We ran r2SCAN meta-GGA on CoAl [Pm-3m, #221] (compression ∥ [111], all other σij = 0) and found that its compressive true stress σ_true at 12% compressive strain is 79.2 GPa, its compressive true stress σ_true at 14% compressive strain is 100.8 GPa and its compressive true stress σ_true at 16% compressive strain is 125.3 GPa.